Task: estimate the r2SCAN+U result for the (10$\bar{1}$0) facet of majindeite (Mg$_{2}$Mo$_{3}$O$_{8}$) (top layer 2 O, then Mg$_{2}$O$_{2}$, from the bulk band edges).
Answer: electron affinity 3.9 eV

Q: What does r2SCAN+rVV10 give for the (100) facet of Ba$_{4}$Si$_{3}$Br$_{2}$ (space group P2$_{1}$/c) (top layer Br, then Br, from the bulk band edges)?
A: The electron affinity is 3.4 eV.

Task: estimate the hybrid DFT (HSE06) result for the (031) facet of thallium(III) fluoride (space group Pnma) (top layer 0.5 F (out of 2 F), then a half layer of F, 0.5 F (out of 2 F), a half layer of Tl, a half layer of Tl, 1.5 F (out of 2 F), a half layer of F, F, 1.5 F (out of 2 F) and Tl, from the bulk band edges).
Answer: electron affinity 8.3 eV

Task: estimate the r2SCAN+rVV10 result for the (110) facet of MgBeSn$_{2}$As$_{4}$ (space group I$\bar{4}$) (top layer As, then MgSn, from the bulk band edges).
Answer: electron affinity 4.1 eV

Q: What does hybrid DFT (HSE06) give for the (01-12) surface of GaCr(BO3)2 (space group R-3) (ending in half a plane of O over half a plane of B2O2, half a plane of O and GaCr, from the bulk band edges)?
A: The electron affinity is 4.1 eV.

Task: estimate the DFT (r2SCAN) result for the (001) surface of Gd4Al4O11 (space group Pm) (ending in 2 O over Gd, Al2O and O, from the bulk band edges).
Answer: electron affinity 2.4 eV

Q: What does hybrid DFT (HSE06) give for the (130) facet of LuAP (space group Imma) (top layer a half layer of LuO, then O, from the bulk band edges)?
A: The electron affinity is 0.6 eV.

Q: What does hybrid DFT (HSE06) give for the (101) facet of tetragonal yttrium niobate (top layer YO, then O, O, Nb, O, O, Nb, O, O, YO and O, from the bulk band edges)?
A: The electron affinity is 1.1 eV.

Task: estimate the DFT (r2SCAN) result for the (11$\bar{2}$0) facet of Zn$_{4}$SeS$_{3}$ (space group R3m) (top layer Zn$_{4}$SeS$_{3}$, then Zn$_{4}$SeS$_{3}$, from the bulk band edges).
Answer: electron affinity 3.8 eV

Q: What does hybrid DFT (HSE06) give for the (001) facet of BeZnGe$_{2}$As$_{4}$ (space group I$\bar{4}$) (top layer a half layer of ZnGe, then 2 As, from the bulk band edges)?
A: The electron affinity is 3.3 eV.

Q: What does r2SCAN+rVV10 give for the (110) facet of K$_{3}$BP$_{2}$ (space group C2/c) (top layer P, then K, from the bulk band edges)?
A: The electron affinity is 1.8 eV.

Q: What does hybrid DFT (HSE06) give for the (110) facet of lithium orthogermanate (space group Cmcm) (top layer Li, then 2 Li, from the bulk band edges)?
A: The electron affinity is 0.1 eV.

Q: What does DFT (r2SCAN) give for the (110) surface of ThTi2O6 (space group C2/c) (ending in O over O and Ti, from the bulk band edges)?
A: The electron affinity is 4.2 eV.

Task: estimate the hybrid DFT (HSE06) result for the (100) facet of Be$_{2}$PN$_{3}$ (space group Cmc2$_{1}$) (top layer Be, then N, from the bulk band edges).
Answer: electron affinity 0.9 eV

Task: estimate the r2SCAN+rVV10 result for the (10$\bar{1}$4) facet of Na$_{4}$CdP$_{2}$ (space group R$\bar{3}$m) (top layer Na (out of NaP), then P (out of NaP) and Na, from the bulk band edges).
Answer: electron affinity 2.1 eV

Q: What does r2SCAN+U give for the (100) surface of Ca3Mn2O7 (space group Cmc21) (ending in O over Ca, from the bulk band edges)?
A: The electron affinity is 2.8 eV.